First-principles data

| crystal | symmetry | system | method | remark | result |
|---|---|---|---|---|---|
| tetragonal BaRuP (100) | P4/nmm | film 8.1 angstroms in thickness | HSEsol+SOC | - | workfunction 3.1 eV |
| tetragonal LaY4Al5 | P4/mmm | neutral Y-on-Al antisite (14-fold site), 40 atoms per supercell, pure elements as reference | DFT-r2SCAN | - | E_form 1.6 eV |
| monoclinic Ca2CuF8 (100) | C2/m | film 4.4 angstroms in thickness | GAM | - | net magnetic moment μ 0.1 μ_B/atom |
| rhombohedral TaS2H | R3m | - | HSE06+D3(BJ) | - | computed width of the largest electronic gap close to EF 2.728 eV; computed HOMO-LUMO gap 2.728 eV |
| tetragonal ordered InP0.8As0.2 (100) | I-4 | film 14.0 angstroms in thickness | DFT-PBEsol | - | valence band maximum below the vacuum level 4.6 eV |
| cubic MgRuNiGa (110) | F-43m | film 6.3 angstroms in thickness | optB86b-vdW | - | density of states within about 0.2 eV of the Fermi energy 0.882 states/eV per atom |
| monoclinic ZrMoWO8 | Cm | - | rSCAN | doubtful: it includes the strain energy of another functional's geometry | excess enthalpy over a mechanical mixture of C2/m ZrMo2O8 and C2/m ZrW2O8 2.559 meV atom⁻¹ |
| cubic Mg6Sb2N | Fm-3m | - | DFT-HSE06 | - | enthalpy of formation -0.4 eV per atom |
| hexagonal TaAg2 | P6/mmm | - | r2SCAN+D3(BJ)+SOC | - | density of states within about 0.4 eV of the Fermi energy 0.332 states/eV per atom |
| monoclinic MoAl4 | Cm | Ag substituting for Mo (11-fold site), 1 in every 6 substituted | r2SCAN+SOC | - | energy of substitution 1.5 eV |
| Ti3Mo2 | R-3m | (0001) surface, 18.3 Å film | r2SCAN+SOC | - | density of states within about 0.2 eV of the Fermi energy 1.146 states/eV per atom |
| monoclinic SnGeS2Se2 | Cm | 2D sheet, 2-layer slab | HSE06+D3 | - | average distance from each atom to its closest neighbor 2.493 Å; thickness t measured between outermost atomic centres 9.159 Å; average interlayer spacing 6.197 Å |